First-principles data

| crystal | symmetry | functional | result |
|---|---|---|---|
| YHfPt4Si2 | Amm2 | r²SCAN | mean Bader charge (Y) 1.78 e; mean Bader charge (Hf) 1.91 e; mean Bader charge (Pt) -1.27 e; mean Bader charge (Si) 0.70 e |
| Ac2ScCrO6 | P2_1/c | r²SCAN+U | mean Bader charge (Sc) 2.05 e; mean Bader charge (Cr) 1.86 e; mean Bader charge (Ac) 2.26 e; mean Bader charge (O) -1.40 e |
| C18H16IS8 | P-1 | r²SCAN+rVV10 | mean Bader charge (C) -0.15 e; mean Bader charge (H) 0.07 e; mean Bader charge (S) 0.29 e; mean Bader charge (I) -0.71 e |
| Cs8Au5At | I-4 | r²SCAN | mean Bader charge (Cs) 0.71 e; mean Bader charge (Au) -0.98 e; mean Bader charge (At) -0.80 e |
| Ti6MnTe2 | P-62m | r²SCAN | mean Bader charge (Ti) 0.94 e; mean Bader charge (Mn) -2.13 e; mean Bader charge (Te) -1.74 e |
| LiSrHoSe3 | C2/m | r²SCAN+rVV10 | mean Bader charge (Li) 0.89 e; mean Bader charge (Sr) 1.52 e; mean Bader charge (Ho) 1.89 e; mean Bader charge (Se) -1.43 e |
| HfGeTe | P4/nmm | r²SCAN+rVV10 | mean Bader charge (Hf) 1.65 e; mean Bader charge (Ge) -0.68 e; mean Bader charge (Te) -0.98 e |
| C8H5F3OS | P2_1/c | r²SCAN+rVV10 | mean Bader charge (C) 0.32 e; mean Bader charge (H) 0.08 e; mean Bader charge (O) -1.15 e; mean Bader charge (S) 0.21 e; mean Bader charge (F) -0.67 e |
| Na2Ge2Se5 | Pna2_1 | r²SCAN+rVV10 | mean Bader charge (Na) 0.86 e; mean Bader charge (Ge) 1.01 e; mean Bader charge (Se) -0.75 e |
| Ni2Ga | C2/m | r²SCAN | mean Bader charge (Ni) -0.19 e; mean Bader charge (Ga) 0.39 e |
| Y12Cu6Bi | Im-3 | r²SCAN | mean Bader charge (Y) 1.22 e; mean Bader charge (Cu) -1.94 e; mean Bader charge (Bi) -2.11 e |
| SrMn4Sb12 | Im-3 | r²SCAN | mean Bader charge (Sr) 1.41 e; mean Bader charge (Mn) 0.59 e; mean Bader charge (Sb) -0.31 e |